β-Si3N4(0001) with 6.0 NH2 and 6.0 NH per nm², band of the symmetric Si-N stretch of NH bonded to two Si (mixed with the motion of the slab's own bonds; bend of SiH bonded to two Cl and N; one mode per cell) at the reacting site after the step N-H* + SiHCl3 → N-SiHCl2* + HCl, 1.5 nm² cell by r²SCAN+rVV10 (remark: the product may have lower forms) -> mean bond length ⟨r⟩ of the stretching bonds 1.723 Å, bond-parallel Cartesian force constant k_∥ between the two bonded atoms 19.0 eV/Å²